With DFT-LDA, we obtain for Bi substituting for Te (next to 5 Pb and 1 Sn) in Pb6SnTe7 (R-3) (1 in 14) (remark: doubtful: the cells may differ in a second way, such as a distortion that only some of them made, so their differences needn't come from the stated change) a substitution energy of 1.00 eV.
Calculations on zirconium-site titanium in Fe2Zr (I4_1/amd, no. 141) (under -1.5% of biaxial strain in the (001) plane, 1 in 8) with DFT (PBEsol) (remark: doubtful) yield a substitution energy of -0.04 eV.
Calculations on Ti substituting for V in NiV2S4 (P-1) (1 in 10) with PET-OMat-S (machine-learned potential) yield a substitution energy of -0.94 eV.
Calculations on sulfur-site arsenic (6-fold site) in Bi2AgS3F (P2_1/m, no. 11) (1 in 12) with vdW-DF3-opt2 yield a substitution energy of 1.53 eV.
Calculations on sulfur-site chlorine in Zr2PS2 (R-3m, no. 166) (1 in 14) with HSE06+D3(BJ) yield a substitution energy of -0.23 eV.
With DFT (PBEsol), we obtain for gold-site nickel in InAu2 (I4/mmm, no. 139) (1 in 18) a substitution energy of 0.49 eV.
With DFT (PBEsol), we obtain for vanadium-site iridium in A15 PdV3 (1 in 24) a substitution energy of -0.75 eV.
With hybrid DFT (HSE06), we obtain for gallium-site silicon (4-fold site) in Ga4FeSr (Pmma, no. 51) (1 in 16) (remark: doubtful: it includes the strain energy of another functional's geometry) a substitution energy of 0.07 eV.